DFT results

Task: estimate the DFT (r2SCAN) result for Sr3Ni2Zn2P4 in P-3m1.
Answer: bulk modulus 77.3 GPa

Task: estimate the r2SCAN+rVV10 result for Na2CuNbS4 in P-42m.
Answer: modulus of the copper nuclear quadrupole coupling e²Qq/h 6.93 MHz, highest-frequency Cu NQR line 3.46 MHz, V_zz at the Nb nucleus -5.65 ×10²¹ V/m², quadrupole asymmetry parameter for niobium 0.00, modulus of the niobium nuclear quadrupole coupling e²Qq/h 43.7 MHz and highest-frequency Nb NQR line 7.28 MHz

Task: estimate the DFT (r2SCAN) result for potassium hexafluorovanadate(V) in R-3, No. 148.
Answer: shortest V–F bond length 1.78 angstrom and shortest K–F bond length 2.83 angstrom

Q: What does DFT (r2SCAN) give for IrCoP in F-43m, No. 216?
A: The partial DOS of Co 3d states at E_F per eV and Co atom is 0.53, the partial DOS of Ir 5d states at E_F per eV and Ir atom is 0.27 and the partial DOS of P 3p states at E_F per eV and P atom is 0.11.

Task: estimate the DFT (r2SCAN) result for Pt3Ag4 in C2/m.
Answer: Pt–Pt nearest-neighbor distance 2.73 angstrom and Ag–Ag nearest-neighbor distance 2.80 angstrom

Task: estimate the DFT (r2SCAN) result for Rh6BaSiSb3 in P-6m2, No. 187.
Answer: abs. cross section per particle volume (small sphere in water, 400–700 nm) 14 μm²/μm³ and abs. cross section per particle volume (small sphere in water, 700–1350 nm) 4.8 μm²/μm³

Q: What does r2SCAN+rVV10 give for Rb3HIBr in C2/m, No. 12?
A: The m_e* (DOS) is 1.3 m0, the effective density of states in the conduction band at 300 K is 3.8e+19 cm^-3, the energy difference between the first and second conduction bands is 0.48 eV, the effective hole mass is 2.0 m0, the hole DOS effective mass is 3.8 m0 and the valence-band effective DOS at 300 K is 1.9e+20 cm^-3.

Q: What does r2SCAN+U give for TaSnTi2O8 in Cmmm, No. 65?
A: The average volume per atom is 11.3 Å3/atom.

Task: estimate the r2SCAN+U result for Mn2NbV3P6O24 in P1, No. 1.
Answer: shortest P–O bond length 1.49 angstrom, shortest Nb–O bond length 1.91 angstrom, shortest V–O bond length 1.92 angstrom and shortest Mn–O bond length 2.16 angstrom

Q: What does hybrid DFT (HSE06) give for Np2Li3CsS6 in C2/m, No. 12?
A: The calculated minimum vertical gap between the valence and conduction bands is 2.16 eV.

Q: What does DFT (r2SCAN) give for AuSbAs2 in R3m, No. 160?
A: The average volume per atom is 21.5 Å3/atom.

Q: What does DFT (r2SCAN) give for Ga2Mg2Ca in I4/mmm, No. 139?
A: The 4s orbital population per Ga atom (occupied states) is 1.4, the E_F-referenced center of mass of the occupied Ga 4s partial DOS is -6.25 eV, the 4p orbital population per Ga atom (occupied states) is 3.3 and the E_F-referenced center of mass of the occupied Ga 4p partial DOS is -1.85 eV.